RPBE run on Hf₂Nb₃Al₂Si₂ in #62, (101)-oriented surface (remark: on (101), C next to Hf and Nb, H to Al and Nb) finished: RPBE dissociative adsorption energy of CH₄ (adjacent fragments) = -0.27 eV
RPBE run on NiZnSb in F-43m, (110) surface (remark: on (110), nearest to Ni) finished: RPBE dissociative adsorption energy of CH₄ (adjacent fragments) = 1.30 eV
RPBE run on BiRh₂Te₃ in #7, (010)-oriented surface (remark: on (010), nearest to Rh) finished: RPBE dissociative adsorption energy of CH₄ (adjacent fragments) = 1.73 eV
RPBE run on Mg₂Pd₂In in #127, (201)-oriented surface (remark: on (201), nearest to Pd) finished: RPBE dissociative adsorption energy of CH₄ (adjacent fragments) = 1.25 eV